PBEsol predicts that Sn3Pb2Si3 (space group Amm2) (pressurized to 3 GPa) (remark: without LO-TO splitting) has a highest Γ-point phonon frequency of 416 cm-1.